## a free-standing (-111) film of 6 cation layers cut from monoclinic (P21/c) Hf0.5Zr0.5O2, Hf and Zr in alternate planes, bare, doped with 1 Y for Hf and 1 interstitial H per 44 Å² cell, dopants in the middle layers
r2SCAN+rVV10 results
remark: not checked against measurements
mean effective coordination number of Y: 6.8
mean bond length of Y: 2.255 Å
mean Bader charge of Y: 2.23 e
shortest distance from Y to H: 2.68 Å
mean change in the bond vectors far from the dopants: 0.02 Å

## unsupported 6-cation-layer ZrO$_2$ ($\bar{1}$11) slab cleaved from the monoclinic P21/c phase, bare, doped with 1 Y for Zr and 1 interstitial H per 44 Å² cell, dopants in the second cation layer
r2SCAN+rVV10 results
remark: not checked against measurements
mean effective coordination number of Y: 6.8
mean bond length of Y: 2.259 Å
mean Bader charge of Y: 2.24 e
shortest distance from Y to H: 2.69 Å
mean change in the bond vectors far from the dopants: 0.02 Å